Computed values

- MgSr₂I₆ (C2/m, monoclinic): rVV10 volume 41.8 Å³ per atom